Simulation summary

* Nb1 Si2 in P6222, molybdenum hopping between interstitial positions: r2SCAN meta-GGA Mo magnetic moment at the saddle point 0 μB, transition-state relaxation volume 22.9 Å³, minimum Mo-Si distance at the transition state 2.30 Å, minimum Mo-Nb distance at the transition state 2.52 Å
* Al2 Au1 in Fm-3m, vacancy-assisted molybdenum migration, replacing aluminum, with an aluminum-site vacancy as its partner: PBEsol on r2SCAN geometries Mo magnetic moment at the saddle point 1.48 μB